{"compound": "Bi2PbRa2", "space_group": "Immm", "method": "linear response in PBEsol", "electron-phonon coupling constant": 0.89}
{"compound": "I2NbSe2", "space_group": "P-1", "method": "r2SCAN+rVV10", "crystal density [g cm⁻³]": 5.53, "formation energy with respect to competing phases [meV per atom]": -27, "cohesive energy of the solid [eV per atom]": 3.69}
{"compound": "CsLiN6", "space_group": "P2_1/c", "method": "r2SCAN+rVV10", "net spin moment [Bohr magnetons per atom]": 0.00}
{"compound": "Li5TiB4", "space_group": "R-3m", "method": "r2SCAN", "formation energy per atom [eV per atom]": -0.42}